Calculated properties

Task: estimate the r2SCAN with HSE06's shift result for amorphous Ge-S-Te-Sb (28 at.% S, 22 at.% Te and 17 at.% Sb, balance Ge) (remark: a learned potential made the glass; this method failed a lab check: Tauc gap, between like materials).
Answer: calculated Tauc gap 0.577 eV

Task: estimate the r2SCAN result for amorphous Mo59Ta41 (remark: a learned potential made the glass).
Answer: density 12.7 g/cm³